We ran DFT (r2SCAN) on NaCaGeO3(OH) in P21 and found that its electrons per atom (filled shells, Ge 4s) is 0.5, its band centre from the valence band top (filled shells, Ge 4s) is -6.21 eV, its electrons per atom (filled shells, Ge 4p) is 1.0, its band centre from the valence band top (filled shells, Ge 4p) is -3.10 eV, its electrons per atom (filled shells, O 2p) is 5.2 and its band centre from the valence band top (filled shells, O 2p) is -1.61 eV.
We ran r2SCAN+U on CdV₂O(PO₄)₂ in Pnma, orthorhombic and found that its electrons per atom (filled shells, O 2p) is 5.1 and its band centre from the valence band top (filled shells, O 2p) is -4.83 eV.
When Hf₄CoPd in P4/mcc, tetragonal is calculated with DFT (r2SCAN), the electrons per atom (filled shells, Hf 5d) is 3.0, the band centre from the Fermi level (filled shells, Hf 5d) is -1.81 eV, the electrons per atom (filled shells, Co 3d) is 7.9, the band centre from the Fermi level (filled shells, Co 3d) is -2.20 eV, the electrons per atom (filled shells, Pd 4d) is 9.2 and the band centre from the Fermi level (filled shells, Pd 4d) is -4.11 eV.
When Ce₃NiSiS₇ in P6₃, hexagonal is calculated with DFT (r2SCAN), the electrons per atom (filled shells, S 3p) is 4.6 and the band centre from the Fermi level (filled shells, S 3p) is -3.60 eV.
We ran DFT (r2SCAN) on Sr₅In₂Ga in Pbam, orthorhombic and found that its electrons per atom (filled shells, Ga 4p) is 3.1 and its band centre from the Fermi level (filled shells, Ga 4p) is -1.06 eV.
We ran DFT (r2SCAN) on TlGd₂Cu₃S₅ in Cmcm, orthorhombic and found that its electrons per atom (filled shells, Tl 6s) is 1.9, its band centre from the valence band top (filled shells, Tl 6s) is -4.81 eV, its electrons per atom (filled shells, Tl 6p) is 0.9, its electrons per atom (filled shells, Gd 5d) is 2.0, its electrons per atom (filled shells, Gd 4f) is 7.1 and its band centre from the valence band top (filled shells, Gd 4f) is -4.75 eV.
We ran r2SCAN+U on FrCoAlF₆ in Imma, orthorhombic and found that its electrons per atom (filled shells, Co 3d) is 7.1, its band centre from the valence band top (filled shells, Co 3d) is -2.10 eV, its electrons per atom (filled shells, Al 3p) is 0.5, its band centre from the valence band top (filled shells, Al 3p) is -5.89 eV, its electrons per atom (filled shells, F 2p) is 5.7 and its band centre from the valence band top (filled shells, F 2p) is -4.23 eV.
We ran DFT (r2SCAN) on La₃YAl₈ in R3m, rhombohedral and found that its electrons per atom (filled shells, La 5d) is 2.4, its band centre from the Fermi level (filled shells, La 5d) is -2.07 eV, its electrons per atom (filled shells, La 4f) is 0.2, its band centre from the Fermi level (filled shells, La 4f) is -1.35 eV, its electrons per atom (filled shells, Y 4d) is 2.1 and its band centre from the Fermi level (filled shells, Y 4d) is -1.85 eV.
When Ca5In2P6 in Pbam is calculated with DFT (r2SCAN), the electrons per atom (filled shells, In 5s) is 1.1, the band centre from the valence band top (filled shells, In 5s) is -6.86 eV, the electrons per atom (filled shells, In 5p) is 2.0, the electrons per atom (filled shells, P 3p) is 4.4 and the band centre from the valence band top (filled shells, P 3p) is -2.34 eV.
We ran DFT (r2SCAN) on La₂Pt₂Ga in C2/c, monoclinic and found that its electrons per atom (filled shells, La 5d) is 2.1, its band centre from the Fermi level (filled shells, La 5d) is -2.68 eV, its electrons per atom (filled shells, La 4f) is 0.2, its band centre from the Fermi level (filled shells, La 4f) is -2.32 eV, its electrons per atom (filled shells, Pt 5d) is 8.9 and its band centre from the Fermi level (filled shells, Pt 5d) is -3.65 eV.
When CaScPd in P4/nmm, tetragonal is calculated with DFT (r2SCAN), the electrons per atom (filled shells, Sc 3d) is 1.8, the band centre from the Fermi level (filled shells, Sc 3d) is -1.94 eV, the electrons per atom (filled shells, Pd 4d) is 9.4 and the band centre from the Fermi level (filled shells, Pd 4d) is -3.58 eV.
When BaCoAm₂S₅ in I4/mcm, tetragonal is calculated with DFT (r2SCAN), the electrons per atom (filled shells, Ba 5p) is 6.0, the band centre from the Fermi level (filled shells, Ba 5p) is -12.70 eV, the electrons per atom (filled shells, Co 3d) is 7.4, the band centre from the Fermi level (filled shells, Co 3d) is -2.76 eV, the electrons per atom (filled shells, Am 6d) is 2.0 and the electrons per atom (filled shells, Am 5f) is 6.5.
When IrSbSe₄ in C2/m, monoclinic is calculated with r2SCAN+rVV10, the electrons per atom (filled shells, Ir 5d) is 7.6, the band centre from the valence band top (filled shells, Ir 5d) is -2.81 eV, the electrons per atom (filled shells, Sb 5s) is 1.6, the band centre from the valence band top (filled shells, Sb 5s) is -9.96 eV, the electrons per atom (filled shells, Sb 5p) is 2.6 and the electrons per atom (filled shells, Se 4p) is 4.3.
When HfS in P6₃/mmc, hexagonal is calculated with DFT (r2SCAN), the electrons per atom (filled shells, Hf 5d) is 3.2, the electrons per atom (filled shells, S 3p) is 4.5 and the band centre from the Fermi level (filled shells, S 3p) is -5.92 eV.
When KHoSiS4 in P21 is calculated with DFT (r2SCAN), the electrons per atom (filled shells, K 3p) is 6.0, the band centre from the valence band top (filled shells, K 3p) is -12.82 eV, the electrons per atom (filled shells, Ho 5d) is 1.7, the electrons per atom (filled shells, Si 3p) is 2.2, the electrons per atom (filled shells, S 3p) is 4.8 and the band centre from the valence band top (filled shells, S 3p) is -1.83 eV.
When Y₃Co₃Ni in Cmcm, orthorhombic is calculated with DFT (r2SCAN), the electrons per atom (filled shells, Y 4d) is 2.2, the band centre from the Fermi level (filled shells, Y 4d) is -2.05 eV, the electrons per atom (filled shells, Co 3d) is 7.8, the band centre from the Fermi level (filled shells, Co 3d) is -2.23 eV, the electrons per atom (filled shells, Ni 3d) is 8.8 and the band centre from the Fermi level (filled shells, Ni 3d) is -2.20 eV.
When Nb₄AuSnB₂ in P6̄m2, hexagonal is calculated with DFT (r2SCAN), the electrons per atom (filled shells, Sn 5p) is 2.6, the band centre from the Fermi level (filled shells, Sn 5p) is -3.58 eV, the electrons per atom (filled shells, B 2p) is 2.4 and the band centre from the Fermi level (filled shells, B 2p) is -3.04 eV.
We ran DFT (r2SCAN) on GdRuCu in Imma, orthorhombic and found that its electrons per atom (filled shells, Gd 5d) is 2.3, its band centre from the Fermi level (filled shells, Gd 5d) is -2.57 eV, its electrons per atom (filled shells, Gd 4f) is 7.1, its band centre from the Fermi level (filled shells, Gd 4f) is -5.11 eV, its electrons per atom (filled shells, Ru 4d) is 7.4 and its band centre from the Fermi level (filled shells, Ru 4d) is -2.38 eV.
We ran DFT (r2SCAN) on GeIrTe in P21/c and found that its electrons per atom (filled shells, Te 5s) is 1.8, its band centre from the valence band top (filled shells, Te 5s) is -11.81 eV, its electrons per atom (filled shells, Te 5p) is 4.0 and its band centre from the valence band top (filled shells, Te 5p) is -3.63 eV.
When Sc2CH2 in P-3m1 is calculated with DFT (r2SCAN), the electrons per atom (filled shells, Sc 3d) is 1.7, the electrons per atom (filled shells, C 2p) is 3.5, the band centre from the Fermi level (filled shells, C 2p) is -1.65 eV, the electrons per atom (filled shells, H 1s) is 1.3 and the band centre from the Fermi level (filled shells, H 1s) is -4.73 eV.
When Y₂CuGe in P2₁/m, monoclinic is calculated with DFT (r2SCAN), the electrons per atom (filled shells, Y 4d) is 2.0, the band centre from the Fermi level (filled shells, Y 4d) is -1.94 eV, the electrons per atom (filled shells, Cu 3d) is 9.7, the band centre from the Fermi level (filled shells, Cu 3d) is -3.34 eV, the electrons per atom (filled shells, Ge 4s) is 1.4 and the band centre from the Fermi level (filled shells, Ge 4s) is -8.70 eV.
When La₆Rh₂₀P₁₃ in P3̄, trigonal is calculated with DFT (r2SCAN), the electrons per atom (filled shells, P 3p) is 3.4 and the band centre from the Fermi level (filled shells, P 3p) is -5.09 eV.
We ran DFT (r2SCAN) on Nb6RuZn in Pm-3 and found that its electrons per atom (filled shells, Nb 4d) is 4.3, its band centre from the Fermi level (filled shells, Nb 4d) is -2.08 eV, its electrons per atom (filled shells, Ru 4d) is 7.2, its band centre from the Fermi level (filled shells, Ru 4d) is -2.70 eV, its electrons per atom (filled shells, Zn 3d) is 9.9 and its band centre from the Fermi level (filled shells, Zn 3d) is -7.11 eV.
We ran DFT (r2SCAN) on LiHoW2O8 in P2/c and found that its electrons per atom (filled shells, Ho 5d) is 1.1, its band centre from the valence band top (filled shells, Ho 5d) is -2.96 eV, its electrons per atom (filled shells, W 5d) is 3.0, its band centre from the valence band top (filled shells, W 5d) is -3.89 eV, its electrons per atom (filled shells, O 2p) is 4.8 and its band centre from the valence band top (filled shells, O 2p) is -2.15 eV.
We ran r2SCAN+rVV10 on AuSb₂ in Cmcm, orthorhombic and found that its electrons per atom (filled shells, Au 5d) is 9.6, its band centre from the Fermi level (filled shells, Au 5d) is -5.17 eV, its electrons per atom (filled shells, Sb 5s) is 1.8, its band centre from the Fermi level (filled shells, Sb 5s) is -9.22 eV, its electrons per atom (filled shells, Sb 5p) is 3.3 and its band centre from the Fermi level (filled shells, Sb 5p) is -3.28 eV.
When Mn₂Co₄GaGe in R3̄m, rhombohedral is calculated with DFT (r2SCAN), the electrons per atom (filled shells, Mn 3d) is 5.8, the band centre from the Fermi level (filled shells, Mn 3d) is -2.27 eV, the electrons per atom (filled shells, Co 3d) is 8.0, the band centre from the Fermi level (filled shells, Co 3d) is -1.78 eV, the electrons per atom (filled shells, Ga 4s) is 1.2 and the band centre from the Fermi level (filled shells, Ga 4s) is -7.65 eV.
We ran DFT (r2SCAN) on LaP6N12H4 in Aem2 and found that its electrons per atom (filled shells, N 2p) is 3.8, its band centre from the valence band top (filled shells, N 2p) is -7.03 eV, its electrons per atom (filled shells, H 1s) is 0.2 and its band centre from the valence band top (filled shells, H 1s) is -10.07 eV.
We ran r2SCAN+rVV10 on Ba₂Pd₄GeBi₃ in P4̄m2, tetragonal and found that its electrons per atom (filled shells, Ge 4p) is 2.9, its band centre from the Fermi level (filled shells, Ge 4p) is -2.52 eV, its electrons per atom (filled shells, Bi 6s) is 1.7, its band centre from the Fermi level (filled shells, Bi 6s) is -11.19 eV, its electrons per atom (filled shells, Bi 6p) is 3.7 and its band centre from the Fermi level (filled shells, Bi 6p) is -2.89 eV.
When Mn₈Co₂C in Pmmm, orthorhombic is calculated with DFT (r2SCAN), the electrons per atom (filled shells, Mn 3d) is 5.6, the band centre from the Fermi level (filled shells, Mn 3d) is -3.21 eV, the electrons per atom (filled shells, Co 3d) is 7.8, the band centre from the Fermi level (filled shells, Co 3d) is -2.36 eV, the electrons per atom (filled shells, C 2p) is 3.6 and the band centre from the Fermi level (filled shells, C 2p) is -4.63 eV.
We ran r2SCAN+U on PbFe3(P2O7)2 in P21/c and found that its electrons per atom (filled shells, P 3p) is 1.1, its band centre from the valence band top (filled shells, P 3p) is -7.23 eV, its electrons per atom (filled shells, O 2p) is 5.1 and its band centre from the valence band top (filled shells, O 2p) is -4.89 eV.
We ran DFT (r2SCAN) on YPd2Sn in P63/mmc and found that its electrons per atom (filled shells, Sn 5p) is 2.9 and its band centre from the Fermi level (filled shells, Sn 5p) is -2.99 eV.
We ran DFT (r2SCAN) on ZrRh₆Ge₃P in P6̄m2, hexagonal and found that its electrons per atom (filled shells, Ge 4p) is 2.7, its band centre from the Fermi level (filled shells, Ge 4p) is -4.34 eV, its electrons per atom (filled shells, P 3p) is 3.4 and its band centre from the Fermi level (filled shells, P 3p) is -5.92 eV.